Calculated properties

Task: estimate the r2SCAN result for HgHf2N (P6_3/mmc, No. 194).
Answer: E_form -1.08 eV atom⁻¹

Q: What does r2SCAN give for Zn3Cd3SeSTe4 (Pm, No. 6) (1 + 1 superlattice)?
A: The atomic volume is 29.0 Å3/atom.

Task: estimate the PBEsol result for BiInSe2 (R-3m, No. 166).
Answer: Hill-averaged shear modulus GH 22.70 GPa, aggregate Young's modulus Y (VRH) 57.96 GPa, single-crystal elastic constant C11 78.31 GPa, single-crystal elastic constant C12 24.65 GPa, single-crystal elastic constant C13 34.32 GPa and single-crystal elastic constant C33 51.03 GPa

Task: estimate the LDA result for BaSrZn2Si2 (P4mm).
Answer: calculated electronic band gap 0.00 eV

Task: estimate the RPA@PBEsol result for Fe2C (Pnnm) (remark: doubtful: it includes the strain energy of another functional's geometry).
Answer: E_form 0.13 eV atom⁻¹
As measured, Fe2C (phase not stated) has a formation enthalpy of 4.93 kcal/mol (298 K).

Task: estimate the PBEsol result for Co8RhPt (P2_1/m, No. 11) (2 + 2 superlattice).
Answer: mean bond length at the Rh site for 12-fold coordination 2.523 Å and mean bond length at the Pt site for 12-fold coordination 2.544 Å

Q: What does MACE-MPA-0 (machine-learned potential) give for Y10BC (P2_1/m, No. 11) (2 + 2 superlattice)?
A: The Hill-averaged shear modulus GH is 21.91 GPa, the aggregate Young's modulus Y (VRH) is 56.39 GPa, the Poisson's ratio (Hill) is 0.287, the polycrystalline longitudinal sound velocity is 4.053 km s⁻¹, the polycrystalline transverse sound velocity is 2.216 km s⁻¹ and the Debye temperature ΘD from the average sound velocity is 241.5 K.

Task: estimate the MACE-MPA-0 (machine-learned potential) result for Mn2WCrO8 (Amm2, No. 38) (1 + 1 superlattice).
Answer: Debye temperature ΘD from the average sound velocity 312.8 K

Task: estimate the PBEsol result for B19 AuTi martensite.
Answer: polycrystalline longitudinal sound velocity 4.295 km s⁻¹, polycrystalline transverse sound velocity 2.131 km s⁻¹ and Debye temperature ΘD from the average sound velocity 281.2 K

Task: estimate the PBEsol result for CsRbC2N2 (Pc) (2 + 2 superlattice).
Answer: onset of the high-absorption region (α ≥ 10/μm) 5.651 eV, reflectance R at λ = 589 nm 6.991 %, refractive index at a wavelength of 589 nm 1.719, optical constant k at λ = 589 nm 0.000, refractive index at a wavelength of 193 nm 2.204 and optical constant k at λ = 193 nm 0.336

Task: estimate the HSE06 result for BiCu2Ba2As (P-3m1, No. 164) (2 + 2 superlattice).
Answer: D(E) averaged from about 0.4 eV below to about 0.4 eV above EF 0.140 states/eV per atom

Task: estimate the r2SCAN result for hexagonal lutetium sesquioxide.
Answer: E_form -3.81 eV atom⁻¹
In experiments on Lu2O3 (Ia-3), the formation enthalpy is -449.8 kcal/mol (298 K).

Task: estimate the r2SCAN result for InAuPt2 (I4/mmm, No. 139).
Answer: D(E) averaged from about 0.4 eV below to about 0.4 eV above EF 0.280 states/eV per atom

Q: What does PBEsol give for PtSnZr2 (Amm2, No. 38) (1 + 1 superlattice)?
A: The E_form is -0.73 eV atom⁻¹.

Task: estimate the r2SCAN result for Zn2CrWN4 (P3m1) (2 + 2 superlattice).
Answer: atomic volume 10.0 Å3/atom

Task: estimate the r²SCAN+D4 result for BiCdSrH (P4/nmm, No. 129).
Answer: E_form -0.57 eV atom⁻¹

Task: estimate the SevenNet-l3i5 (machine-learned potential) result for HfTiIr2 (Pmma) (2 + 2 superlattice).
Answer: bulk modulus K 220 GPa

Task: estimate the rigid-ion Morse (force field) result for ordered Ba0.5Sr0.5O (P-6m2, No. 187) (1 + 1 superlattice).
Answer: Hill-averaged shear modulus GH 30.95 GPa, aggregate Young's modulus Y (VRH) 79.84 GPa, Poisson's ratio (Hill) 0.290, polycrystalline longitudinal sound velocity 4.307 km s⁻¹, polycrystalline transverse sound velocity 2.344 km s⁻¹ and Debye temperature ΘD from the average sound velocity 292.1 K

Q: What does r2SCAN give for ordered In0.5Ga0.5P (P3m1, No. 156) (3 + 3 superlattice)?
A: The theoretical density is 4.460 g cm⁻³, the mean nearest-neighbour distance is 2.430 Å, the cell parameter a is 4.000 Å, the cell length c is 19.87 Å, the mean bond length at the In site for 4-fold coordination is 2.512 Å and the mean bond length at the Ga site for 4-fold coordination is 2.413 Å.

Q: What does r2SCAN give for MgZnSi (P42/mmc) (1 + 1 superlattice)?
A: The D(E) averaged from about 0.4 eV below to about 0.4 eV above EF is 0.166 states/eV per atom, the Hill-averaged shear modulus GH is 40.37 GPa, the aggregate Young's modulus Y (VRH) is 100.7 GPa, the Poisson's ratio (Hill) is 0.247, the polycrystalline longitudinal sound velocity is 5.896 km s⁻¹ and the polycrystalline transverse sound velocity is 3.420 km s⁻¹.

Task: estimate the BEEF-vdW result for a sheet of NpO2F2.
Answer: net magnetic moment μ 0.20 μB per atom

Task: estimate the r2SCAN result for WFeP2 (P6_3/mmc, No. 194).
Answer: D(E) averaged from about 0.4 eV below to about 0.4 eV above EF 0.682 states/eV per atom

Task: estimate the vdW-DF result for LaCoGa2Bi (P4/mmm).
Answer: D(E) averaged from about 0.4 eV below to about 0.4 eV above EF 0.754 states/eV per atom, Hill-averaged shear modulus GH 21.56 GPa, aggregate Young's modulus Y (VRH) 56.87 GPa, single-crystal elastic constant C11 114.4 GPa, single-crystal elastic constant C12 36.99 GPa and single-crystal elastic constant C13 23.62 GPa

Task: estimate the HSE06 result for ordered Cd0.5Hg0.5CN2 (P-3m1, No. 164) (3 + 3 superlattice).
Answer: average electron effective mass 0.98 m_e